First-principles data

Q: What does r2SCAN+U+rVV10 give for trigonal CoS2O6F2 (P-3)?
A: The elastic constant (C15) is -0.1 GPa.

Task: estimate the r2SCAN result for tetragonal PdAg6Au (P4/mmm).
Answer: states at Fermi level with spin-orbit coupling 0.20 per eV per atom

Q: What does r2SCAN+rVV10 give for trigonal CaAg2(CO3)2 (P-3)?
A: The energy above hull is 72 meV/atom, the cohesive energy is 5.27 eV/atom and the density is 4.38 g/cm³.

Q: What does r2SCAN+rVV10 give for monoclinic VSbTe4 (C2/m)?
A: The volume is 30.0 Å³/atom.

Q: What does HSE06 give for triclinic BaAg2RuBr8 (P-1)?
A: The theoretical band gap is 1.01 eV.

Task: estimate the r2SCAN result for tetragonal Mg2NbIr5B2 (P4/mbm).
Answer: wavelength (dip in reflectance) 520 nm and reflectance (dip in reflectance) 47 %

Q: What does r2SCAN give for tetragonal SrMg2Ga2 (I4/mmm)?
A: The volume is 24.0 Å³/atom.

Task: estimate the r2SCAN result for Sr2Ru2Ga3 (C2/m).
Answer: colour CIELAB (L*) 75, colour CIELAB (a*) 2, colour CIELAB (b*) 8 and colour CIELAB (C*) 9